DFT results

Q: What does r²SCAN + T-matrix and Boltzmann transport give for Sc on In's site in zinc-blende InAs (F-43m) (neutral, 1e20 defects/cm³) (remark: this method missed its lab check; the host's gap nearly or wholly closes in this functional)?
A: The mean phonon-defect scattering rate (0.5 THz) is 0.15 ns⁻¹, the mean phonon-defect scattering rate (1 THz) is 4.4 ns⁻¹, the mean phonon-defect scattering rate (1.5 THz) is 30 ns⁻¹ and the mean phonon-defect scattering rate (2 THz) is 50 ns⁻¹.

Q: What does r²SCAN + T-matrix and Boltzmann transport give for an Ag-on-C substitution in 4H-SiC (P6₃mc, No. 186) (4H, hexagonal carbon site, +3 charge state, defect density 1e20 cm⁻³, electron-phonon scattering neglected) (remark: this method missed its lab check on dopants that give free carriers; the defect's scattering is probably a little low)?
A: The mean phonon-defect scattering rate (2 THz) is 610 ns⁻¹, the mean phonon-defect scattering rate (3 THz) is 11 ns⁻¹, the mean phonon-defect scattering rate (4 THz) is 12 ns⁻¹, the mean phonon-defect scattering rate (6 THz) is 35 ns⁻¹, the mean phonon-defect scattering rate (8 THz) is 110 ns⁻¹ and the mean phonon-defect scattering rate (12 THz) is 140 ns⁻¹.

Task: estimate the PBEsol (partly with r²SCAN force constants) + T-matrix and Boltzmann transport result for a Mn-on-Al substitution in AlN (charge state 0, 4 unpaired spins, defect concentration 1e20 cm⁻³) (remark: the same calculation in r2SCAN missed its lab check; leaves out scattering by the defect's spin or reorientation; sensitive to a small gap between the defect's levels).
Answer: mean phonon-defect scattering rate (2 THz) 2.5 ns⁻¹, mean phonon-defect scattering rate (3 THz) 20 ns⁻¹, mean phonon-defect scattering rate (4 THz) 140 ns⁻¹, mean phonon-defect scattering rate (6 THz) 170 ns⁻¹, mean phonon-defect scattering rate (8 THz) 94 ns⁻¹ and mean phonon-defect scattering rate (12 THz) 77 ns⁻¹

Q: What does r²SCAN + T-matrix and Boltzmann transport give for a Zn-on-B substitution in zinc blende BN (charge state -1, free-carrier scattering neglected, defect concentration 1 × 10²⁰ cm⁻³) (remark: this method missed its lab check on dopants that give free carriers; the defect's scattering is probably a little low)?
A: The mean phonon-defect scattering rate (3 THz) is 0.72 ns⁻¹, the mean phonon-defect scattering rate (4 THz) is 3.5 ns⁻¹, the mean phonon-defect scattering rate (6 THz) is 140 ns⁻¹, the mean phonon-defect scattering rate (8 THz) is 280 ns⁻¹, the mean phonon-defect scattering rate (12 THz) is 67 ns⁻¹ and the mean phonon-defect scattering rate (16 THz) is 98 ns⁻¹.

Task: estimate the HSE06 (partly with r²SCAN force constants) + T-matrix and Boltzmann transport result for substitutional Pt in cubic diamond (C) (charge state +1, 1 unpaired electron, free-carrier scattering neglected, defect concentration 1 × 10²⁰ cm⁻³) (remark: the same calculation in r2SCAN missed its lab check on dopants that give free carriers; leaves out scattering by the defect's spin or reorientation; rough, as its electronic state depends on the k-points; the force constants are rough).
Answer: mean phonon-defect scattering rate (4 THz) 950 ns⁻¹, mean phonon-defect scattering rate (6 THz) 65 ns⁻¹, mean phonon-defect scattering rate (8 THz) 58 ns⁻¹, mean phonon-defect scattering rate (12 THz) 150 ns⁻¹, mean phonon-defect scattering rate (16 THz) 160 ns⁻¹ and mean phonon-defect scattering rate (24 THz) 120 ns⁻¹

Task: estimate the PBEsol (partly with r²SCAN force constants) + T-matrix and Boltzmann transport result for a Ca-on-In substitution in c-In₂O₃ (1 × 10²⁰ cm⁻³ defects in the -1 charge state on C2 indium sites, excluding phonon scattering by free carriers) (remark: the same calculation in r2SCAN missed its lab check on dopants that give free carriers; the defect's scattering is probably a little low).
Answer: mean phonon-defect scattering rate (0.5 THz) 0.012 ns⁻¹, mean phonon-defect scattering rate (1 THz) 0.16 ns⁻¹, mean phonon-defect scattering rate (1.5 THz) 0.74 ns⁻¹, mean phonon-defect scattering rate (2 THz) 2.3 ns⁻¹, mean phonon-defect scattering rate (3 THz) 8.5 ns⁻¹ and mean phonon-defect scattering rate (4 THz) 31 ns⁻¹

Q: What does HSE06 (partly with r²SCAN force constants) + T-matrix and Boltzmann transport give for interstitial Zn in zinc-blende GeSi (F-43m) (ordered model, neutral, 1e20 defects/cm³) (remark: the same calculation in r2SCAN missed its lab check; from a small supercell, whose images affect the defect strongly; the real, disordered material conducts heat much less well)?
A: The mean phonon-defect scattering rate (0.5 THz) is 0.018 ns⁻¹, the mean phonon-defect scattering rate (1 THz) is 0.38 ns⁻¹, the mean phonon-defect scattering rate (1.5 THz) is 3.6 ns⁻¹, the mean phonon-defect scattering rate (2 THz) is 55 ns⁻¹, the mean phonon-defect scattering rate (3 THz) is 75 ns⁻¹ and the mean phonon-defect scattering rate (4 THz) is 59 ns⁻¹.

Q: What does PBEsol (partly with r²SCAN force constants) + T-matrix and Boltzmann transport give for As on Al's site in zinc-blende AlP (F-43m) (neutral, 1e20 defects/cm³) (remark: the same calculation in r2SCAN missed its lab check; from a small supercell, whose images affect the defect strongly)?
A: The mean phonon-defect scattering rate (1 THz) is 1.3 ns⁻¹, the mean phonon-defect scattering rate (1.5 THz) is 9.5 ns⁻¹, the mean phonon-defect scattering rate (2 THz) is 77 ns⁻¹, the mean phonon-defect scattering rate (3 THz) is 180 ns⁻¹, the mean phonon-defect scattering rate (4 THz) is 81 ns⁻¹ and the mean phonon-defect scattering rate (6 THz) is 54 ns⁻¹.

Q: What does PBEsol (partly with r²SCAN force constants) + T-matrix and Boltzmann transport give for an As-on-O substitution in α-Ga₂O₃ (R3̄c, No. 167) (charge state -1, free-carrier scattering neglected, defect concentration 1 × 10²⁰ cm⁻³) (remark: the same calculation in r2SCAN missed its lab check on dopants that give free carriers; the defect's scattering is probably a little low)?
A: The mean phonon-defect scattering rate (1.5 THz) is 28 ns⁻¹, the mean phonon-defect scattering rate (2 THz) is 170 ns⁻¹, the mean phonon-defect scattering rate (3 THz) is 190 ns⁻¹, the mean phonon-defect scattering rate (4 THz) is 130 ns⁻¹, the mean phonon-defect scattering rate (6 THz) is 140 ns⁻¹ and the mean phonon-defect scattering rate (8 THz) is 180 ns⁻¹.

Q: What does HSE06 (partly with r²SCAN force constants) + T-matrix and Boltzmann transport give for H at an interstitial site in β-Si₃N₄ (P6₃/m, No. 176) (charge state +1, free-carrier scattering neglected, defect concentration 1 × 10²⁰ cm⁻³) (remark: the same calculation in r2SCAN missed its lab check on dopants that give free carriers; the defect's scattering is probably a little low; this method makes the pure crystal's conductivity far too high)?
A: The mean phonon-defect scattering rate (2 THz) is 0.071 ns⁻¹, the mean phonon-defect scattering rate (3 THz) is 0.45 ns⁻¹, the mean phonon-defect scattering rate (4 THz) is 1.4 ns⁻¹, the mean phonon-defect scattering rate (6 THz) is 9.3 ns⁻¹, the mean phonon-defect scattering rate (8 THz) is 15 ns⁻¹ and the mean phonon-defect scattering rate (12 THz) is 36 ns⁻¹.

Task: estimate the HSE06 (partly with r²SCAN force constants) + T-matrix and Boltzmann transport result for a Mg-on-Ga substitution in GaN (charge state -1, free-carrier scattering neglected, defect concentration 1 × 10²⁰ cm⁻³) (remark: the same calculation in r2SCAN missed its lab check on dopants that give free carriers; the defect's scattering is probably a little low).
Answer: mean phonon-defect scattering rate (1 THz) 0.035 ns⁻¹, mean phonon-defect scattering rate (1.5 THz) 0.17 ns⁻¹, mean phonon-defect scattering rate (2 THz) 0.51 ns⁻¹, mean phonon-defect scattering rate (3 THz) 2.4 ns⁻¹, mean phonon-defect scattering rate (4 THz) 7.5 ns⁻¹ and mean phonon-defect scattering rate (6 THz) 33 ns⁻¹

Q: What does r²SCAN + T-matrix and Boltzmann transport give for Hf on Zn's site in wurtzite ZnO (P63mc) (charge +2, no free-carrier scattering, 1e20 defects/cm³) (remark: this method missed its lab check on dopants that give free carriers; the defect's scattering is probably a little low; the change in the bonds probably reaches beyond the atoms calculated; the longest shear waves are probably too slow)?
A: The mean phonon-defect scattering rate (0.5 THz) is 1.2 ns⁻¹ and the mean phonon-defect scattering rate (1 THz) is 32 ns⁻¹.

Q: What does PBEsol (partly with r²SCAN force constants) + T-matrix and Boltzmann transport give for substitutional Sb in Si (charge state +1, free-carrier scattering neglected, defect concentration 1 × 10²⁰ cm⁻³) (remark: the same calculation in r2SCAN missed its lab check on dopants that give free carriers)?
A: The mean phonon-defect scattering rate (1 THz) is 0.47 ns⁻¹, the mean phonon-defect scattering rate (1.5 THz) is 3.9 ns⁻¹, the mean phonon-defect scattering rate (2 THz) is 36 ns⁻¹, the mean phonon-defect scattering rate (3 THz) is 100 ns⁻¹, the mean phonon-defect scattering rate (4 THz) is 55 ns⁻¹ and the mean phonon-defect scattering rate (6 THz) is 58 ns⁻¹.

Task: estimate the PBEsol (partly with r²SCAN force constants) + T-matrix and Boltzmann transport result for a Cl-on-As substitution in cubic BAs (charge state 0, 2 unpaired spins, defect concentration 1e20 cm⁻³) (remark: the same calculation in r2SCAN missed its lab check; leaves out scattering by the defect's spin or reorientation; from a small supercell, whose images affect the defect strongly).
Answer: mean phonon-defect scattering rate (1.5 THz) 0.80 ns⁻¹, mean phonon-defect scattering rate (2 THz) 2.7 ns⁻¹, mean phonon-defect scattering rate (3 THz) 57 ns⁻¹, mean phonon-defect scattering rate (4 THz) 73 ns⁻¹, mean phonon-defect scattering rate (6 THz) 57 ns⁻¹ and mean phonon-defect scattering rate (8 THz) 50 ns⁻¹

Task: estimate the HSE06 (partly with r²SCAN force constants) + T-matrix and Boltzmann transport result for a C-on-In substitution in InP (neutral, off-center C, 1 unpaired electron, defect concentration 1×10²⁰ cm⁻³) (remark: the same calculation in r2SCAN missed its lab check; leaves out scattering by the defect's spin or reorientation).
Answer: mean phonon-defect scattering rate (0.5 THz) 0.079 ns⁻¹, mean phonon-defect scattering rate (1 THz) 1.8 ns⁻¹, mean phonon-defect scattering rate (1.5 THz) 19 ns⁻¹, mean phonon-defect scattering rate (2 THz) 56 ns⁻¹ and mean phonon-defect scattering rate (3 THz) 96 ns⁻¹

Task: estimate the PBEsol (partly with r²SCAN force constants) + T-matrix and Boltzmann transport result for oxygen vacancies in monoclinic ZrO₂ (three-coordinate oxygen site, charge state +2, defect density 1 × 10^20 cm^-3, without electron-phonon scattering) (remark: the same calculation in r2SCAN missed its lab check on dopants that give free carriers; the defect's scattering is probably a little low; the host's anharmonic force constants fit less well than usual; a lower structure may have been missed; this charge state may not be the stable one).
Answer: mean phonon-defect scattering rate (1.5 THz) 2.7 ns⁻¹, mean phonon-defect scattering rate (2 THz) 8.7 ns⁻¹, mean phonon-defect scattering rate (3 THz) 66 ns⁻¹, mean phonon-defect scattering rate (4 THz) 120 ns⁻¹, mean phonon-defect scattering rate (6 THz) 130 ns⁻¹ and mean phonon-defect scattering rate (8 THz) 150 ns⁻¹

Q: What does r²SCAN + T-matrix and Boltzmann transport give for F at an interstitial site in wurtzite BeO (P6₃mc, No. 186) (charge state -1, free-carrier scattering neglected, defect concentration 1 × 10²⁰ cm⁻³) (remark: this method missed its lab check on dopants that give free carriers; the defect's scattering is probably a little low)?
A: The mean phonon-defect scattering rate (3 THz) is 2.7 ns⁻¹, the mean phonon-defect scattering rate (4 THz) is 10 ns⁻¹, the mean phonon-defect scattering rate (6 THz) is 110 ns⁻¹, the mean phonon-defect scattering rate (8 THz) is 280 ns⁻¹, the mean phonon-defect scattering rate (12 THz) is 170 ns⁻¹ and the mean phonon-defect scattering rate (16 THz) is 190 ns⁻¹.

Q: What does PBEsol (partly with r²SCAN force constants) + T-matrix and Boltzmann transport give for Fe on Al's site in alpha-Al2O3 (R-3c) (charge +2, 3 unpaired electrons, no free-carrier scattering, 1e20 defects/cm³) (remark: the same calculation in r2SCAN missed its lab check on dopants that give free carriers; the defect's scattering is probably a little low; leaves out scattering by the defect's spin or reorientation)?
A: The mean phonon-defect scattering rate (2 THz) is 0.46 ns⁻¹, the mean phonon-defect scattering rate (3 THz) is 2.7 ns⁻¹, the mean phonon-defect scattering rate (4 THz) is 11 ns⁻¹, the mean phonon-defect scattering rate (6 THz) is 130 ns⁻¹, the mean phonon-defect scattering rate (8 THz) is 120 ns⁻¹ and the mean phonon-defect scattering rate (12 THz) is 130 ns⁻¹.

Task: estimate the r²SCAN + T-matrix and Boltzmann transport result for substitutional Bi in Ge (charge state +1, free-carrier scattering neglected, defect concentration 1 × 10²⁰ cm⁻³) (remark: this method missed its lab check on dopants that give free carriers).
Answer: mean phonon-defect scattering rate (0.5 THz) 0.049 ns⁻¹, mean phonon-defect scattering rate (1 THz) 1.4 ns⁻¹, mean phonon-defect scattering rate (1.5 THz) 62 ns⁻¹, mean phonon-defect scattering rate (2 THz) 61 ns⁻¹, mean phonon-defect scattering rate (3 THz) 37 ns⁻¹ and mean phonon-defect scattering rate (4 THz) 13 ns⁻¹

Q: What does HSE06 (partly with r²SCAN force constants) + T-matrix and Boltzmann transport give for Pb on Mg's site in MgO (Fm-3m) (neutral, 1e20 defects/cm³) (remark: the same calculation in r2SCAN missed its lab check)?
A: The mean phonon-defect scattering rate (2 THz) is 15 ns⁻¹, the mean phonon-defect scattering rate (3 THz) is 740 ns⁻¹, the mean phonon-defect scattering rate (4 THz) is 96 ns⁻¹, the mean phonon-defect scattering rate (6 THz) is 76 ns⁻¹, the mean phonon-defect scattering rate (8 THz) is 140 ns⁻¹ and the mean phonon-defect scattering rate (12 THz) is 200 ns⁻¹.

Q: What does PBEsol (partly with r²SCAN force constants) + T-matrix and Boltzmann transport give for a La-on-Ga substitution in GaInZnO₄ (R3m, No. 160) (ordered approximant, 1×10²⁶ neutral defects/m³) (remark: the same calculation in r2SCAN missed its lab check; the real, disordered material conducts heat much less well)?
A: The mean phonon-defect scattering rate (0.5 THz) is 0.024 ns⁻¹, the mean phonon-defect scattering rate (1 THz) is 0.60 ns⁻¹, the mean phonon-defect scattering rate (1.5 THz) is 8.1 ns⁻¹, the mean phonon-defect scattering rate (2 THz) is 190 ns⁻¹, the mean phonon-defect scattering rate (3 THz) is 55 ns⁻¹ and the mean phonon-defect scattering rate (4 THz) is 46 ns⁻¹.

Task: estimate the r²SCAN + T-matrix and Boltzmann transport result for an O-on-P substitution in GaP (charge state +1, free-carrier scattering neglected, defect concentration 1 × 10²⁰ cm⁻³) (remark: this method missed its lab check on dopants that give free carriers; the defect's scattering is probably a little low).
Answer: mean phonon-defect scattering rate (0.5 THz) 0.053 ns⁻¹, mean phonon-defect scattering rate (1 THz) 1.4 ns⁻¹, mean phonon-defect scattering rate (1.5 THz) 26 ns⁻¹, mean phonon-defect scattering rate (2 THz) 77 ns⁻¹ and mean phonon-defect scattering rate (3 THz) 37 ns⁻¹

Task: estimate the HSE06 (partly with r²SCAN force constants) + T-matrix and Boltzmann transport result for Si at an interstitial site in AlAs (charge state +2, free-carrier scattering neglected, defect concentration 1 × 10²⁰ cm⁻³) (remark: the same calculation in r2SCAN missed its lab check on dopants that give free carriers; the defect's scattering is probably a little low).
Answer: mean phonon-defect scattering rate (0.5 THz) 0.047 ns⁻¹, mean phonon-defect scattering rate (1 THz) 1.9 ns⁻¹, mean phonon-defect scattering rate (1.5 THz) 190 ns⁻¹, mean phonon-defect scattering rate (2 THz) 79 ns⁻¹, mean phonon-defect scattering rate (3 THz) 87 ns⁻¹ and mean phonon-defect scattering rate (4 THz) 95 ns⁻¹

Q: What does PBEsol (partly with r²SCAN force constants) + T-matrix and Boltzmann transport give for an As-on-Ge substitution in rutile GeO₂ (P4₂/mnm, No. 136) (charge state +1, free-carrier scattering neglected, defect concentration 1 × 10²⁰ cm⁻³) (remark: the same calculation in r2SCAN missed its lab check on dopants that give free carriers; the defect's scattering is probably a little low; the change in the bonds probably reaches beyond the atoms calculated)?
A: The mean phonon-defect scattering rate (1.5 THz) is 0.044 ns⁻¹, the mean phonon-defect scattering rate (2 THz) is 0.15 ns⁻¹, the mean phonon-defect scattering rate (3 THz) is 0.94 ns⁻¹, the mean phonon-defect scattering rate (4 THz) is 4.6 ns⁻¹, the mean phonon-defect scattering rate (6 THz) is 20 ns⁻¹ and the mean phonon-defect scattering rate (8 THz) is 18 ns⁻¹.

Task: estimate the r²SCAN + T-matrix and Boltzmann transport result for Sc on Sn's site in rutile SnO2 (P42/mnm) (charge -1, no free-carrier scattering, 1e20 defects/cm³) (remark: this method missed its lab check on dopants that give free carriers; the defect's scattering is probably a little low).
Answer: mean phonon-defect scattering rate (1.5 THz) 0.35 ns⁻¹, mean phonon-defect scattering rate (2 THz) 1.1 ns⁻¹, mean phonon-defect scattering rate (3 THz) 5.9 ns⁻¹, mean phonon-defect scattering rate (4 THz) 25 ns⁻¹, mean phonon-defect scattering rate (6 THz) 43 ns⁻¹ and mean phonon-defect scattering rate (8 THz) 44 ns⁻¹